DFT results

Hf-Ni-Pt-Zn compound Hf3NiPt2Zn3 [P-62m] / DFT-r2SCAN / worst-axis ρ0λ: 22.6 ×10⁻¹⁶ Ω m²